r2SCAN gives Ba$_2$HgSi [Fm$\bar{3}$m] a formation energy from the elements of -0.49 eV atom⁻¹.

r2SCAN+rVV10 gives K2Ge2Se3 [C2/m] a formation energy from the elements of -0.73 eV atom⁻¹.

r2SCAN predicts that ordered CdSbAs$_{0.25}$P$_{0.75}$ [C2] has a formation energy from the elements of -0.07 eV atom⁻¹.

r2SCAN gives ordered Sn$_{0.5}$Si$_{0.5}$O$_2$ [I4$_1$/amd] a formation energy from the elements of -2.30 eV atom⁻¹.

r2SCAN+rVV10 gives SiTeS [P2$_1$/c] a formation energy from the elements of -0.39 eV atom⁻¹.

r2SCAN gives LiZrSe$_2$ [I4$_1$/amd] a formation energy from the elements of -1.50 eV atom⁻¹.

r2SCAN predicts that bismuth orthovanadate [P2$_1$/c] has a formation energy from the elements of -2.04 eV atom⁻¹.

r2SCAN gives Fe2CoCuBe4 [P4/mmm] a formation energy from the elements of -0.12 eV atom⁻¹.

r2SCAN+U predicts that CuMgPt$_2$O$_6$ [Cmmm] has a formation energy from the elements of -1.24 eV atom⁻¹.

r2SCAN+rVV10 gives ordered BiBr$_{2.5}$Cl$_{0.5}$ [Pm] a formation energy from the elements of -0.79 eV atom⁻¹.

r2SCAN gives Lu3SiSe2 [P-3m1] a formation energy from the elements of -1.53 eV atom⁻¹.

r2SCAN+rVV10 predicts that InAlTe2 [R3m] has a formation energy from the elements of -0.43 eV atom⁻¹.

r2SCAN predicts that Ga$_4$BiSb$_3$ [Pmn2$_1$] has a formation energy from the elements of -0.17 eV atom⁻¹.

r2SCAN+U predicts that Ag$_2$Ni$_4$Mn$_3$Fe(PO$_4$)$_6$ [C2] has a formation energy from the elements of -2.07 eV atom⁻¹.

r2SCAN predicts that AlSnF5 [P2/c] has a formation energy from the elements of -3.22 eV atom⁻¹.

r2SCAN predicts that BaGa$_2$Si$_4$ [Fddd] has a formation energy from the elements of -0.23 eV atom⁻¹.